DFT results

With r²SCAN+rVV10, we obtain for one W atom on free-standing monolayer 1H-MoTe2 with two Te vacancies, one in each face and as close as they can be (remark: this method missed its lab check) a −ΔE_ads at the most stable site, relative to the free atom of 6.06 eV, an E_f at the lowest-energy site (μ_W = bulk W) of 2.29 eV and an energy at the most stable site relative to an adatom on the pristine sheet of -4.42 eV.